Calculated properties

We ran HSE06 on r²SCAN geometries on an O atom (bonded to 2 Ga and 1 Zn; 3.55 Å from the defect) at an O vacancy holding two H (charge 0; as two H on metals; the missing O was bonded to 2 In and 2 Zn; nearest metals Zn at 1.8 Å, Zn at 2.0 Å, In at 2.2 Å, Ga at 3.4 Å and Ga at 3.5 Å) in InGaZnO4 quenched into the amorphous state at 270 K ps⁻¹ (remark: such values missed their lab check; a learned potential made the glass; includes a lasting rearrangement of the glass) and found that its oxygen-17 quadrupolar coupling C_Q is 6.13 MHz.